Calculated properties

Formula & Symmetry & Method & Remark & Energy of mixing from Cd2ZnSe3 and Hg2ZnSe3 in the Imm2 structure [meV/atom] \\
\hline
Zn2HgCd3Se6 & P1 & vdW-DF-C09 & doubtful: it includes the strain energy of another functional's geometry & 0.615 \\
CdHgZnSe3 & Cc & vdW-DF-C09 & doubtful: it includes the strain energy of another functional's geometry & 1.053 \\